Simulation summary

deposition of TiSi2(s) from TiI4(g) and 4 SiH3N(CH3)2(g), releasing 4 CH3NCH2(g), 2 SiI2(g) and 8 H2(g)
functional: CCSD(T) with measured sublimation enthalpies and rev-vdW-DF2's formation energy of the solid
enthalpy change of the reaction at 298 K: 7.54 eV